When MgLiAs (Pnma) is calculated with a calculation of effective masses (r2SCAN on HSE06+D3's structure, without spin-orbit coupling), the mean hole mass is 0.37 mₑ, the density-of-states mass of the electrons is 0.49 mₑ, the electron mass in the lightest direction is 0.23 mₑ, the electron mass in the heaviest direction is 0.41 mₑ, the electrons' distance to the next band at their edge is 1.13 eV and the density-of-states mass of the holes is 0.75 mₑ.
When BiLiTe2 (I41/amd) is calculated with r2SCAN, averaged at 300 K, the mean hole mass is 0.41 mₑ.
When Zn2P2S6 (zinc phosphorus trisulfide) (C2/m) is calculated with r2SCAN+rVV10, averaged at 300 K, the mean hole mass is 0.75 mₑ.
When GaHgAgSe3 (C2) is calculated with r2SCAN+rVV10, averaged at 300 K, the mean hole mass is 1.10 mₑ.
We ran r2SCAN+U, averaged at 300 K on NiCdO2 (R-3m) and found that its mean hole mass is 1.94 mₑ.
When ScNaRb2I6 (Fm-3m) is calculated with r2SCAN+rVV10, averaged at 300 K, the mean hole mass is 1.19 mₑ.
We ran r2SCAN+rVV10, averaged at 300 K on PbCaSb2Br4 (P3m1) and found that its mean hole mass is 4.14 mₑ.
We ran r2SCAN+rVV10, averaged at 300 K on AgI (silver iodide) (Cmcm) and found that its mean hole mass is 0.54 mₑ.